DFT results

According to PBEsol, diffusion of the interstitial B along the coincidence interface of Al-terminated θ-CuAl2(001) with O-terminated α-quartz SiO2(0001) (matched at 3:5 surface cells, rotated by 15°, SiO2 strained by 3.5% and -0.4%) (remark: the same calculation in r2SCAN missed its lab check; an idealized interface; some host atoms leave their sites in the lowest form) has a defect segregation energy with respect to bulk CuAl2 (negative = bound) of -0.74 eV.